{"formula": "amorphous HfO2 with 6.7 OH/nm²", "case": "reaction O-[C4H12NSi]* + Hf(OiPr)4 → O-Hf(OiPr)3* + [C4H12NSi]OiPr (Hf(OiPr)4 = tetraisopropoxohafnium) at a full inhibitor layer of bis(dimethylamino)dimethylsilane (bound by SiMe2(NMe2)2 + H* → SiC4H12N* + C2H7N; 1.7 per nm²), less one molecule per cell,, 1.19 nm² cell", "xc": "ωB97M-V//r2SCAN+rVV10", "remark": "not checked against measurements; one patch of a glass that a learned potential made", "transition-state energy (relative to the separated reactants) [eV]": -0.42, "reaction energy (from the separated reactants to the adsorbed products) [eV]": -1.39, "reaction energy (from the separated reactants to the separated products) [eV]": -0.20}
{"formula": "wurtzite CoO(0001) with 5.7 bridging OH per nm² (a model of cobalt's native oxide)", "case": "reaction O-H* + Mo(C6H6)2 → O-Mo(C6H6)(C6H6·H)*, 1.40 nm² cell", "xc": "rev-vdW-DF2//r2SCAN+rVV10", "remark": "r2SCAN+rVV10 missed its lab check on barriers; a lower path may exist; a structure isn't fully relaxed; this method nearly closes the oxide's gap", "transition-state energy (relative to the separated reactants) [eV]": 0.92}
{"formula": "bare Ru(0001)", "case": "reaction RuO4 → RuO4* (between the inhibitors) at a full inhibitor layer of 1-octanethiol (bound by OctSH → C8H17S* + ½ H2; 5.7 per nm²), 1.57 nm² cell", "xc": "optB88-vdW//r2SCAN+rVV10", "remark": "not checked against measurements; the inhibitors move aside, over an unknown barrier; the top may be a constrained point on the way into the layer", "transition-state energy (relative to the separated reactants) [eV]": 0.13}
{"formula": "bare TiN(100) slab", "case": "reaction MoO2Cl2 → MoO2Cl* + Cl* at a full inhibitor layer of 2,2,6,6-tetramethyl-3,5-heptanedione (enol) (bound by Hthd → C11H19O2* + ½ H2; 1.7 per nm²), 1.78 nm² cell", "xc": "r2SCAN+rVV10", "remark": "not checked against measurements; its electronic state is in doubt; the top may be a constrained point on the way into the layer", "transition-state energy (relative to the separated reactants) [eV]": -1.32, "shift of the transition-state energy by the inhibitor (inhibited less uninhibited surface, each at its best site) [eV]": 2.63}
{"formula": "bare Mo(110)", "case": "reaction MoF6 → MoF4* + F* + F* at a full inhibitor layer of acetic acid (bound by AcOH → C2H3O* + O* + ½ H2; 3.9 per nm²), less one molecule per cell,, 1.54 nm² cell", "xc": "optB88-vdW//r2SCAN+rVV10", "remark": "not checked against measurements; from a constrained structure, not a true saddle; other bonds change too", "transition-state energy (relative to the separated reactants) [eV]": -1.75}
{"formula": "bare W(110)", "case": "reaction [C4H9S]* + WF6 → F* + [C4H9S]WF5* at a full inhibitor layer of butanethiol (bound by BuSH → C4H9S* + ½ H2; 6.1 per nm²), 1.48 nm² cell", "xc": "optB88-vdW//r2SCAN+rVV10", "remark": "not checked against measurements; a higher saddle may lie on the way; an inhibitor lifts off the surface, over an unknown barrier; includes a rearrangement of the surface; the top may be a constrained point on the way into the layer", "transition-state energy (relative to the separated reactants) [eV]": 0.92}
{"formula": "clean (111) facet of Cu", "case": "reaction Ru(EtCp)2 → Ru(EtCp)* + EtCp* (Ru(EtCp)2 = bis(ethylcyclopentadienyl)ruthenium) at a full inhibitor layer of imidazole (bound by imidazole → C3H3N2* + ½ H2; 6.1 per nm²), 1.48 nm² cell", "xc": "rev-vdW-DF2//r2SCAN+rVV10", "remark": "not checked against measurements; a surface atom is drawn up, over an unknown barrier; from a constrained structure, not a true saddle", "transition-state energy (relative to the separated reactants) [eV]": 3.92, "activation barrier (from the adsorbed state) [eV]": 4.51}
{"formula": "Ge(100)-(2×1), with one H on each dimer atom", "case": "reaction MoF6 → MoF5* + F*, 1.28 nm² cell", "xc": "HSE06-D3(BJ)//r2SCAN+rVV10", "remark": "r2SCAN+rVV10 missed its lab check on barriers; a structure isn't fully relaxed; its electronic state is in doubt", "transition-state energy (relative to the separated reactants) [eV]": 0.73}
{"formula": "amorphous Si3N4 with 4.3 NH2 and 4.3 NH per nm²", "case": "reaction [C8H17O3P]H* + HfCl4 → [C8H17O3P]HfCl3* + HCl at a full inhibitor layer of octylphosphonic acid (bound by OctPO3H2 + NH2* → PC8H18O3* + NH3; 4.3 per nm²), 1.16 nm² cell", "xc": "r2SCAN+rVV10", "remark": "not checked against measurements; from a constrained structure, not a true saddle; its edge-sharing tetrahedra may be unusually reactive; one patch of a glass that a learned potential made; the slab has a lower form; the top may be a constrained point on the way into the layer", "transition-state energy (relative to the separated reactants) [eV]": 1.12}
{"formula": "amorphous SiO2 with 4.1 OH/nm²", "case": "reaction O-[C10H23Si]* + MoCl5 → O-MoCl4* + [C10H23Si]Cl at a full inhibitor layer of (dimethylamino)dimethyl(octyl)silane (bound by SiMe2(nOct)(NMe2) + H* → SiC10H23* + C2H7N; 2.8 per nm²), less one molecule per cell,, 1.45 nm² cell", "xc": "r2SCAN+rVV10", "remark": "not checked against measurements; one patch of a glass that a learned potential made; the reference layer relaxed to a lower form; the slab has a lower form", "transition-state energy (relative to the separated reactants) [eV]": 2.19, "activation barrier (from the adsorbed state) [eV]": 2.85, "reaction energy (from the separated reactants to the adsorbed products) [eV]": 0.75, "reaction energy (from the separated reactants to the separated products) [eV]": 0.63}
{"formula": "amorphous Al2O3 surface with 7.2 F atoms per nm²", "case": "reaction F* + MoCl5 → Cl* + MoFCl4, 1.11 nm² cell", "xc": "rev-vdW-DF2//r2SCAN+rVV10", "remark": "r2SCAN+rVV10 missed its lab check on barriers; one patch of a glass that a learned potential made; other bonds change too; the slab has a lower form", "transition-state energy (relative to the separated reactants) [eV]": -1.04}
{"formula": "uncovered WC(0001) terminated by W", "case": "reaction HfCl4 → HfCl3* + Cl* at a full inhibitor layer of aniline (bound by aniline → C6H6N* + ½ H2; 3.4 per nm²), 0.88 nm² cell", "xc": "r2SCAN+rVV10", "remark": "not checked against measurements; the inhibitors move aside, over an unknown barrier; the layer has a lower form", "transition-state energy (relative to the separated reactants) [eV]": 0.16, "activation barrier (from the adsorbed state) [eV]": 1.12, "reaction energy (from the separated reactants to the adsorbed products) [eV]": -2.05}
{"formula": "clean NiSi(010) (Pnma setting, b the shortest axis)", "case": "reaction MoO2Cl2 → MoO2Cl* + Cl* at a full inhibitor layer of butanethiol (bound by BuSH → C4H9S* + H*; 4.4 per nm²), less one molecule per cell,, 1.13 nm² cell", "xc": "rev-vdW-DF2//r2SCAN+rVV10", "remark": "not checked against measurements; from a constrained structure, not a true saddle; the reference layer relaxed to a lower form; the slab has a lower form; the top may be a constrained point on the way into the layer", "transition-state energy (relative to the separated reactants) [eV]": -0.36, "shift of the transition-state energy by the inhibitor (inhibited less uninhibited surface, each at its best site) [eV]": 1.40}
{"formula": "ZnO(0001) (wurtzite, hydroxylated, bridging OH 5.6/nm²)", "case": "reaction O-[C3H9Si]* + MoO2Cl2 → O-MoOCl2(O[C3H9Si])* at a full inhibitor layer of (dimethylamino)trimethylsilane (bound by SiMe3(NMe2) + H* → SiC3H9* + C2H7N; 2.8 per nm²), less one molecule per cell,, 1.44 nm² cell", "xc": "HSE06-D3(BJ)//r2SCAN+rVV10", "remark": "not checked against measurements; an unconfirmed saddle; other bonds change too; the polar slab has an unscreened field", "transition-state energy (relative to the separated reactants) [eV]": -0.15, "activation barrier (from the adsorbed state) [eV]": 2.41}
{"formula": "clean (0001) facet of Co", "case": "reaction Ru(tmm)(CO)3 → C7H5O3Ru* + H* (by C-H scission; Ru(tmm)(CO)3 = tricarbonyl(trimethylenemethane)ruthenium) at a full inhibitor layer of butylphosphonic acid (bound by BuPO3H2 → PC4H10O3* + ½ H2; 5.4 per nm²), 1.47 nm² cell", "xc": "r2SCAN+rVV10", "remark": "not checked against measurements; from a constrained structure, not a true saddle; the inhibitors move aside, over an unknown barrier", "transition-state energy (relative to the separated reactants) [eV]": 7.17, "activation barrier (from the adsorbed state) [eV]": 7.51, "shift of the transition-state energy by the inhibitor (inhibited less uninhibited surface, each at its best site) [eV]": 9.56}
{"formula": "bare cubic TaN(100), distorted", "case": "reaction Ru(EtCp)(dmpd) → Ru(EtCp)* + dmpd* (Ru(EtCp)(dmpd) = (2,4-dimethylpentadienyl)(ethylcyclopentadienyl)ruthenium), 1.54 nm² cell", "xc": "RPBE//r2SCAN+rVV10", "remark": "r2SCAN+rVV10 missed its lab check on barriers; a higher saddle may lie on the way; a structure isn't fully relaxed; an unconfirmed saddle; its electronic state is in doubt; the ideal slab's distortion is peculiar to this cell", "transition-state energy (relative to the separated reactants) [eV]": 1.08}
{"formula": "amorphous MoO3 with 4.1 OH per nm² (a model of molybdenum's native oxide), carrying the product of Ru(PhEt)(Et-chd) → Ru(PhEt)* + Et-chd", "case": "reaction Ru(PhEt)* + H2 → Ru(H2)* + PhEt, 1.46 nm² cell", "xc": "r2SCAN+rVV10", "remark": "not checked against measurements; a lower path may exist; from a constrained structure, not a true saddle; its electronic state is in doubt; one patch of a glass that a learned potential made; the precursor's own reaction is doubtful", "transition-state energy (relative to the separated reactants) [eV]": 0.57}
{"formula": "bare Pt(111)", "case": "reaction Hf(NMe2)4 → Hf(NMe2)3* + NMe2* (Hf(NMe2)4 = tetrakis(dimethylamido)hafnium) at a full inhibitor layer of butylphosphonic acid (bound by BuPO3H2 → PC4H10O3* + ½ H2; 4.8 per nm²), 1.67 nm² cell", "xc": "optB88-vdW//r2SCAN+rVV10", "remark": "not checked against measurements; a surface atom is drawn up, over an unknown barrier; from a constrained structure, not a true saddle; the inhibitors move aside, over an unknown barrier", "transition-state energy (relative to the separated reactants) [eV]": 2.15, "activation barrier (from the adsorbed state) [eV]": 3.53, "shift of the transition-state energy by the inhibitor (inhibited less uninhibited surface, each at its best site) [eV]": 4.81}
{"formula": "bare NiAl(110) slab", "case": "reaction HfCp(NMe2)3 → C11H22HfN3* + H* (by C-H scission; HfCp(NMe2)3 = (cyclopentadienyl)tris(dimethylamido)hafnium), 0.92 nm² cell", "xc": "rev-vdW-DF2//r2SCAN+rVV10", "remark": "r2SCAN+rVV10 missed its lab check on barriers", "transition-state energy (relative to the separated reactants) [eV]": 0.01}
{"formula": "Si0.5Ge0.5(100):OH,H with OH on Si and H on Ge in each dimer, alternating sides along the row", "case": "reaction O-H* + Hf(NMe2)4 → O-Hf(NMe2)3* + HNMe2 (Hf(NMe2)4 = tetrakis(dimethylamido)hafnium) at a full inhibitor layer of (dimethylamino)trimethylsilane (bound by SiMe3(NMe2) + H* → SiC3H9* + C2H7N; 3.3 per nm²), less one molecule per cell,, 1.22 nm² cell", "xc": "ωB97M-V//r2SCAN+rVV10", "remark": "not checked against measurements; from a constrained structure, not a true saddle; one random arrangement of the alloy", "transition-state energy (relative to the separated reactants) [eV]": -0.78, "activation barrier (from the adsorbed state) [eV]": 0.19}